DFT results

Crystal  System  Method  Remark  Interatomic distance between bonded O and Ru atoms [angstrom]  Adsorbate–substrate bond distance d(O–Hf) [angstrom]  Height relative to the topmost heavy atom of the surface before adsorption [angstrom]
hydroxylated m-HfO2(-111) with 2.3 terminal OH, 2.3 bridging OH and 2.3 H2O per nm²  O atom (bonded to Ru, and to Hf of the surface) of intact adsorbed RuO4, areal coverage of 0.76 per square nanometer  r2SCAN+rVV10  a bond of the surface opens  1.81  2.19  0.2